DFT results

Q: What does r²SCAN + a Boltzmann size-effect model give for Lu2Ni2Al in Immm ((101) top surface, current in that plane and perpendicular to [11-1], single crystal with fully diffuse surfaces) (remark: not checked against measurements; its bulk resistivity comes from a calculation that missed its lab check)?
A: The square-wire resistivity at 295 K (5 nm wide) is 96.3 μΩ cm, the square-wire resistivity at 295 K (10 nm wide) is 66.9 μΩ cm and the square-wire resistivity at 295 K (20 nm wide) is 52.0 μΩ cm.

Task: estimate the r²SCAN + a Boltzmann size-effect model result for intermetallic CaAg2 in Imma, orthorhombic ((111) top surface, current in that plane and perpendicular to [1-10], single crystal with fully diffuse surfaces) (remark: not checked against measurements; its bulk resistivity comes from a calculation that missed its lab check).
Answer: square-wire resistivity at 295 K (5 nm wide) 38.9 μΩ cm, square-wire resistivity at 295 K (10 nm wide) 23.3 μΩ cm and square-wire resistivity at 295 K (20 nm wide) 15.3 μΩ cm

Task: estimate the r²SCAN + a Boltzmann size-effect model result for intermetallic Pd3Be in Cmcm, orthorhombic ((111) top surface, current in that plane and perpendicular to [1-10], single crystal with fully diffuse surfaces) (remark: not checked against measurements; its bulk resistivity comes from a calculation that missed its lab check).
Answer: square-wire resistivity at 295 K (5 nm wide) 32.6 μΩ cm, square-wire resistivity at 295 K (10 nm wide) 20.8 μΩ cm and square-wire resistivity at 295 K (20 nm wide) 14.4 μΩ cm